Calculated properties

Task: estimate the PBEsol result for Sn3PbBa4O12 (space group No. 229).
Answer: D(E) averaged from about 0.4 eV below to about 0.4 eV above EF 0.263 states/eV per atom

Q: What does r2SCAN give for a Mo_Al^{×} center (14-fold site) in Al3Mo2V2 (space group No. 166) (cell size N_atoms = 28)?
A: The D(E) averaged from about 0.4 eV below to about 0.4 eV above EF is 0.632 states/eV per atom.

Q: What does HSE06 give for Cu3Ti2Ta2 (space group No. 156)?
A: The D(E) averaged from about 0.4 eV below to about 0.4 eV above EF is 0.819 states/eV per atom, the Hill shear modulus is 54.32 GPa, the Hill-averaged Young's modulus is 146.3 GPa, the highest phonon frequency at q = 0 for the cell used in the calculation is 341.1 cm⁻¹, the ν (Hill average) is 0.347 and the longitudinal sound velocity vl (polycrystalline) is 4.738 km/s.

Task: estimate the r2SCAN result for a neutral Al interstitial in LaPt3Al2 (space group P6/mmm) (36-atom cell).
Answer: D(E) averaged from about 0.4 eV below to about 0.4 eV above EF 0.379 states/eV per atom